Calculated properties

formula & symmetry & method & volume [Å³/atom] \\
\hline
InCu2Sn4 & R-3m & DFT-r2SCAN & 23.0 \\